Simulation summary

CaO6PbTi2 [P4mm] (at 2.5 GPa) was studied in PBE, where its volume change equals -7.559 %.

Within PBE, MnO3V [R-3] (at 3 GPa) is found to have a volume change of -1.963 %.

Co2HfSi2 [I4/mmm] (at 16 GPa) was studied in PBE, where its volume change equals -6.889 %.

Within PBEsol, S5TaV [I4mm] (at 3 GPa) is found to have a volume change of -5.340 %.

Within rev-vdW-DF2, Ge2Sc2Te5 [P-3m1] (at 8 GPa) is found to have a volume change of -13.35 %.

AgK5Te3 [P-62m] (at 0.5 GPa) was studied in PBEsol, where its volume change equals -4.397 %.

Within LDA, La3ScGe3 [P-6m2] (at 4.5 GPa) is found to have a volume change of -6.427 %.

Within PBE, Ba2O6SnTi [P4/mmm] (at 12 GPa) is found to have a volume change of -6.659 %.

ilmenite-type MnSnO3 [R-3] (at 12 GPa) was studied in PBEsol, where its volume change equals -6.628 %.

Ge3S2SnTe2 [P4/mmm] (at 1 GPa) was studied in r2SCAN, where its volume change equals -1.646 %.

Within PBEsol, LiNaS6Ta2 [R32] (at 10 GPa) is found to have a volume change of -9.838 %.

Mg2STe [P4/mmm] (at 2 GPa) was studied in r2SCAN, where its volume change equals -3.013 %.

Within PBE+D3(BJ), ordered GaTe0.5Se0.5 [R3m] (at 2 GPa) is found to have a volume change of -5.583 %.

Within PBEsol, NiAs-type CuSn [P63/mmc] (at 6 GPa) is found to have a volume change of -5.578 %.

Within PBE, AuInSeTe [P3m1] (at 2 GPa) is found to have a volume change of -4.568 %.

ordered Mg0.5Cd0.5C6 [P6/mmm] (at 5 GPa) was studied in PBEsol, where its volume change equals -10.80 %.

Within PBEsol, BaPb2S6Sr [I-42m] (at 2 GPa) is found to have a volume change of -4.157 %.

B6Ba2MgO12 [R-3] (at 3 GPa) was studied in PBE, where its volume change equals -4.670 %.

Within PBE+D3(BJ), 2H-S2Sn [P-3m1] (at 6 GPa) is found to have a volume change of -11.67 %.

Within PBEsol, Br6MgPbSn [P312] (at 2 GPa) is found to have a volume change of -5.262 %.

Ga5AlP2As4 [R3] (at 4 GPa) was studied in PBEsol, where its volume change equals -4.694 %.

Within PBEsol, CuSiSb2 [P4/mmm] (at 4 GPa) is found to have a volume change of -4.269 %.

Within PBE+D3(BJ), Sb2Te3 [R-3m] (at 4 GPa) is found to have a volume change of -7.264 %.

Al2As3P3Sb4 [P3m1] (at 1 GPa) was studied in PBE+D3(BJ), where its volume change equals -4.570 %.

Within PBE+D3(BJ), MoSe2Te2W [P3m1] (at 0.5 GPa) is found to have a volume change of -0.962 %.

MgIr6Ga6 [P6/mmm] (at 8 GPa) was studied in PBEsol, where its volume change equals -3.683 %.

Within PBEsol, AgCu2Al [P3m1] (at 7.5 GPa) is found to have a volume change of -4.764 %.

Within PBE, Li2BiSbO6 [P4/m] (at 12 GPa) is found to have a volume change of -8.045 %.

HfO6Pb2Ti [P4/mmm] (at 5 GPa) was studied in PBE, where its volume change equals -2.795 %.

BiLa2O6Ru [R3] (at 10 GPa) was studied in PBE (remark: doubtful: the cells may differ in a second way, such as a distortion that only some of them made, so their differences needn't come from the stated change), where its volume change equals -9.457 %.

Within PBEsol, MoReS6 [P4/m] (at 6 GPa) is found to have a volume change of -4.242 %.

ordered Sn0.25Si0.75 [P3m1] (at 3 GPa) was studied in PBEsol, where its volume change equals -3.645 %.